Simulation summary

Task: estimate the r²SCAN+rVV10 result for an O vacancy with added NH near the interface of amorphous HfO2 on single-layer WS2 (1.1 Å deep in a-HfO2, measured from interface 1) (remark: one site in one model; one charge is only metastable; the glass itself may hold the carrier; the passivant doesn't stay bonded at the defect; the same calculation in HSE06 missed its lab check).
Answer: ε(+3/+2) − E_VBM (monolayer WS2) -0.90 eV